Calculations on Zr_Co at the 7-fold CoSi2(001)/Si(001) interface (1.69×10¹⁴ per cm²) with HSE06 (remark: another sort of site lies lower; a lone dopant may differ; an idealized interface; the same calculation in r2SCAN failed its lab check) yield a barrier height for electrons (Φ_B,n) of 0.35 eV and a Φ_Bp of 0.80 eV.